{"formula": "Ge₃Si₂Sn", "sg": "Imm2", "case": "-1% uniaxial deformation along [010]", "xc": "LDA", "remark": "without LO-TO splitting", "highest zone-center phonon frequency [cm-1]": 407}
{"formula": "GaInSe₃", "sg": "P6₃/mmc", "xc": "PET-MAD-S 1.6+D3(BJ) (machine-learned potential)", "remark": "without LO-TO splitting", "highest zone-center phonon frequency [cm-1]": 271}